First-principles data

compound & symmetry & theory & D(E$_{F}$) [per eV per atom] \\
\hline
LaSbOSe2 & P4/nmm & r2SCAN+rVV10 & 0.005 \\